Simulation summary

[r²SCAN] Pt/Ge(100) contact: interfacial energy γ = -2.16 J m⁻²